Computed values

PtZr₄ (I4/mmm, tetragonal) was studied in r²SCAN, where its Im ε_inter at ħω = 0.5 eV equals 118, its Im ε_inter at ħω = 0.75 eV equals 56, its Im ε_inter at ħω = 1 eV equals 49, its Im ε_inter at ħω = 1.25 eV equals 37, its Im ε_inter at ħω = 1.5 eV equals 28 and its Im ε_inter at ħω = 2 eV equals 21.
Within r2SCAN+rVV10, Pu(IO3)4 (P42/n) is found to have a magnetization M of 0.24 μB per atom.